DFT results

Calculations on the gas-phase reaction HfCp2Cl2 + HF → HfCpFCl2 + CpH with PBE0-D3(BJ) yield an imaginary frequency of the transition state (absolute value) of 766 cm⁻¹, an internuclear distance of the partially broken F-H bond in the activated complex of 1.233 Å, an internuclear distance of the partially broken Hf-C bond in the activated complex of 3.664 Å, a forming C-H bond length in the transition state of 1.323 Å and a forming Hf-F bond length in the transition state of 2.068 Å.
With PBE0-D3(BJ), we obtain for the gas-phase reaction Ir(hfac)(chd) + H2 → IrH(chd) + Hhfac (chd: 1,3-cyclohexadiene, hfac: hexafluoroacetylacetonato) an imaginary frequency of the transition state (absolute value) of 971 cm⁻¹, a length of the cleaving H-H bond at the saddle point of 1.055 Å, an internuclear distance of the partially broken Ir-O bond in the activated complex of 3.039 Å, a forming O-H bond length in the transition state of 1.277 Å and a forming Ir-H bond length in the transition state of 1.667 Å.